DFT results

diamond-cubic Ge (Fd-3m, no. 227), Ga–S defect pair (Ga_Ge–S_Ge), total spin moment of 0 μB in the +1 charge state and 1 μB in the 0 charge state by DD-r²SCAN (remark: depends on the cell's size; such values missed their lab check) => vertical emission energy for recombination of a conduction band electron with the defect in charge state +1 0.19 eV, E_opt (vertical), electron photoionization to the conduction band from charge 0 0.26 eV, vertical emission energy for radiative capture of a hole by the defect in charge state 0 0.45 eV, vertical photoionization energy for hole emission from charge state +1 0.51 eV
single Mg adatom on hydroxylated monoclinic HfO2(-111), with 2.3 terminal OH and 2.3 bridging OH per nm², unreacted adsorbed state by HSE06+D3(BJ)//r²SCAN+rVV10 (remark: the same calculation in r2SCAN+rVV10 missed its lab check) => adatom binding energy Eb, free-atom reference (positive = bound) 0.74 eV